First-principles data

SiO₂ (amorphous), reaction Si-O + NH3 → Si-NH2 + H-O of one molecule with one Si-O bond, for cleavage of one 1.63 Å bond selected for a low transition-state energy, where the attacked Si has 4 O neighbors and the departing O has 2 Si neighbors, with an Si–O–Si angle of 143°; r2SCAN on r2SCAN+rVV10 geometries (remark: not checked against measurements; a learned potential made the glass; other bonds change too); relative energy ΔE of the reactant complex (free gas + empty glass = 0) -0.39 eV
Si₃₀B₈O₇₂ glass (a borosilicate with cation ratio B:Si = 4:15), reaction Si-O + HF → Si-F + H-O of one molecule with one Si-O bond, representative scissile bond of 1.63 Å, attacked Si center 4-fold coordinated by O, departing O 2-fold by Si with a bond angle of 124°; PBE0-D3(BJ) on r2SCAN+rVV10 geometries (remark: not checked against measurements; the glass is a bond-switching model); relative energy ΔE of the reactant complex (free gas + empty glass = 0) -0.36 eV
phosphosilicate glass with one P to eight Si (modelled as Si32P4O74), reaction Si-O + HF → Si-F + H-O of one molecule with one Si-O bond, at one 1.62 Å bond picked as typical, with the attacked Si bonded to 4 O, and the leaving O to 2 Si at an angle of 148° to the bond; r2SCAN+rVV10 (remark: not checked against measurements; the glass is a bond-switching model); relative energy ΔE of the reactant complex (free gas + empty glass = 0) -0.36 eV
hydrogenated amorphous silicon carbon nitride (SiCN:H) with 39 at.% H (model composition Si₃₆N₂₂C₂₈H₅₄), reaction Si-N + HF → Si-F + H-N of one molecule with one Si-N bond, one representative bond, length 1.73 Å, reacting Si center with 1 H and 3 N neighbors, departing N with 3 Si at 100° and 131° relative to the bond; r2SCAN+rVV10 (remark: not checked against measurements; the glass is a bond-switching model); relative energy ΔE of the reactant complex (free gas + empty glass = 0) -0.59 eV
BPSG oxide with atomic ratios B/Si = 3/14 and P/Si = 2/14 (simulation cell Si₂₈B₆P₄O₇₅), reaction P-O + H2 → P-H + H-O of one molecule with one P-O bond, for one 1.58 Å P–O bond chosen for a low-energy transition state, attacked P bonded to 4 O, leaving O bonded to 1 P and 1 Si with a bond angle of 122°; r2SCAN+rVV10 (remark: not checked against measurements; the glass is a bond-switching model); relative energy ΔE of the reactant complex (free gas + empty glass = 0) -0.07 eV
porous organosilicate glass (SiCOH) with two methyl groups to three Si (modelled as Si27C18O45H54), reaction Si-O + HCl → Si-Cl + H-O of one molecule with one Si-O bond, at one 1.63 Å bond picked for a low product, with the attacked Si bonded to 3 O and 1 C, and the leaving O to 2 Si at an angle of 151° to the bond; r2SCAN on r2SCAN+rVV10 geometries (remark: not checked against measurements; the glass is a bond-switching model); relative energy ΔE of the reactant complex (free gas + empty glass = 0) -0.20 eV
hydrogenated silicon-rich silicon nitride (SRN, a-SiN:H, H atomic fraction 13%) represented by Si₅₂N₅₆H₁₆, reaction Si-Si + H2O → Si-OH + H-Si of one molecule with one Si-Si bond, at a 2.34 Å bond chosen as representative, where the Si under attack is bound to 3 N and 1 Si and the departing Si to 2 N and 2 Si, the latter's back bonds at 98°, 118° and 121° to the bond; PBE0-D3(BJ) on r2SCAN+rVV10 geometries (remark: not checked against measurements; the glass is a bond-switching model); relative energy ΔE of the reactant complex (free gas + empty glass = 0) 0.62 eV
amorphous SiOCN with 11% H (modelled as Si40O40N18C10H14), reaction Si-N + H2 → Si-H + H-N of one molecule with one Si-N bond, at one 1.75 Å bond picked for a low product, with the attacked Si bonded to 2 O and 2 N, and the leaving N to 3 Si at angles of 125° and 126° to the bond; r2SCAN+rVV10 (remark: not checked against measurements; the glass is a bond-switching model); relative energy ΔE of the reactant complex (free gas + empty glass = 0) -0.13 eV
amorphous SiN:H containing 20 at.% hydrogen (modeled as Si₄₄N₆₂H₂₆), reaction Si-H + HF → Si-F + H2 of one molecule with one Si-H bond, for a single site chosen for its low-energy product, bond length 1.49 Å, the Si under attack bound to 1 H and 3 N and the departing H to 1 Si; PBE0-D3(BJ) on r2SCAN+rVV10 geometries (remark: not checked against measurements; the glass is a bond-switching model); relative energy ΔE of the reactant complex (free gas + empty glass = 0) -0.06 eV
organosilicate glass (SiCOH) with CH3/Si = 1 (Si₂₂C₂₂O₃₃H₆₆ model), reaction Si-CH3 + H2O → Si-OH + CH4 of one molecule with one Si-CH3 bond, for one representative 1.84 Å Si–C bond, attacked Si coordinated by 3 O and 1 C, leaving C by 3 H and 1 Si, at 109°, 111° and 113° to the breaking bond; r2SCAN+rVV10 (remark: not checked against measurements; the glass is a bond-switching model); relative energy ΔE of the reactant complex (free gas + empty glass = 0) -0.14 eV
hydrogenated amorphous silicon carbide (SiC:H) with 42% H (modelled as Si40C44H60), reaction Si-H + H2O → Si-OH + H2 of one molecule with one Si-H bond, at one 1.48 Å bond picked as typical, with the attacked Si bonded to H at 1.48, C at 1.92, C at 1.93 and C at 2.03 Å, and the leaving H to 1 Si; PBE0-D3(BJ) on r2SCAN+rVV10 geometries (remark: not checked against measurements; the glass is a bond-switching model); relative energy ΔE of the reactant complex (free gas + empty glass = 0) -0.15 eV
Si₂₈B₂₄N₅₄C₈H₁₀ model of amorphous SiBCN with 8 at.% hydrogen, reaction Si-C + H2O → Si-OH + H-C of one molecule with one Si-C bond, for one representative 1.9 Å Si–C bond, attacked Si coordinated by 2 N and 2 C, leaving C by 2 B and 2 Si, at 95°, 115° and 130° to the breaking bond; PBE0-D3(BJ) on r2SCAN+rVV10 geometries (remark: not checked against measurements; the glass is a bond-switching model; this glass's gap and easiest reactions may be those of defects); relative energy ΔE of the reactant complex (free gas + empty glass = 0) -0.28 eV
Hf₂Si₂O₅N₂ (amorphous), reaction Si-N + H2O → Si-OH + H-N of one molecule with one Si-N bond, one representative bond, length 1.7 Å, reacting Si center with 2 O and 2 N neighbors, departing N with 3 Si at 122° and 123° relative to the bond; rev-vdW-DF2 on r2SCAN+rVV10 geometries (remark: not checked against measurements; a learned potential made the glass; other bonds change too; the search is unsure in glasses with a metal); relative energy ΔE of the reactant complex (free gas + empty glass = 0) -1.38 eV
OH-containing amorphous SiO₂ (OH/Si molar ratio 1/6, cell composition Si₃₆O₇₅H₆), reaction Si-OH + H2O → Si-OH + H2O of one molecule with one Si-OH bond, local environment of one typical 1.6 Å bond: 4 O around the attacked Si, 1 H and 1 Si on the leaving O, whose remaining bond makes 126° with that bond; rev-vdW-DF2 on r2SCAN+rVV10 geometries (remark: not checked against measurements; the glass is a bond-switching model; other bonds change too); relative energy ΔE of the reactant complex (free gas + empty glass = 0) -0.07 eV
hydrogenated amorphous silicon carbon nitride (SiCN:H) with 21 at.% H (model composition Si₄₆N₃₂C₂₆H₂₈), reaction Si-H + NH3 → Si-NH2 + H2 of one molecule with one Si-H bond, scission of one typical 1.47 Å bond, first shell of attacked Si: 1 H + 2 N + 1 C, of departing H: 1 Si; r2SCAN on r2SCAN+rVV10 geometries (remark: not checked against measurements; the glass is a bond-switching model; this glass's gap and easiest reactions may be those of defects); relative energy ΔE of the reactant complex (free gas + empty glass = 0) 0.62 eV